Calculated properties

Task: estimate the HSE06@PBE result for a sheet of In6Te3SeS2 (remark: doubtful).
Answer: VBM depth below vacuum 6.0 eV

Q: What does DFT (LDA) give for a 2D sheet of WTe2?
A: The VBM depth below vacuum is 5.0 eV.

Q: What does DFT-PBEsol give for a 2D sheet of Hf4SSe7?
A: The VBM depth below vacuum is 5.6 eV.

Q: What does DFT-r2SCAN give for a 2D sheet of BiTeI (ε_biax = +0.75% in plane) (remark: doubtful)?
A: The VBM depth below vacuum is 5.9 eV.

Q: What does DFT-HSE06 give for a 2D sheet of Sn4S3Se (remark: doubtful)?
A: The VBM depth below vacuum is 4.6 eV.

Task: estimate the DFT-PBE result for a sheet of W2MoS3Se3 (remark: doubtful).
Answer: VBM depth below vacuum 5.6 eV

Q: What does revPBE give for a 2D sheet of Mo2S3Se (ε_biax = -0.5% in plane) (remark: doubtful)?
A: The VBM depth below vacuum is 5.4 eV.

Q: What does PBE+D3 give for a sheet of BiSbSe3?
A: The VBM depth below vacuum is 5.6 eV.

Task: estimate the DFT-PBEsol result for a 2D sheet of GaTe (ε_biax = +2% in plane).
Answer: VBM depth below vacuum 5.3 eV

Q: What does DFT-PBE give for a 2D sheet of SnSSe (ΔL/L0 = +2.25% along the in-plane direction orthogonal to a shortest lattice vector, other dimensions clamped)?
A: The VBM depth below vacuum is 6.2 eV.

Task: estimate the DFT-PBEsol result for a 2D sheet of GaInSe2 (ε_biax = +0.75% in plane) (remark: doubtful).
Answer: VBM depth below vacuum 5.9 eV

Q: What does PBE0@PBE give for a 2D sheet of PtSnS2Se2 (uniaxial strain of +1% in the sheet plane, transverse to the shortest primitive vector) (remark: doubtful)?
A: The VBM depth below vacuum is 6.3 eV.